Simulation summary

B3LYP-D4/C-PCM gives the first intermediate in the aqueous cleavage of the B-N bond of B(NH2)2-NHB(NH2)2 (a cluster model of boron nitride) by HF with H3O⁺ (3 further explicit waters, etchant at 1 mol/L, its parts already together, associative path; at this point: adduct) a B–N_LG distance (LG: leaving group) of 1.508 Å, a B–F bond distance (new bond) of 1.452 Å and an angle θ between the newly formed bond and the bond to the leaving group (LG) of 110 deg.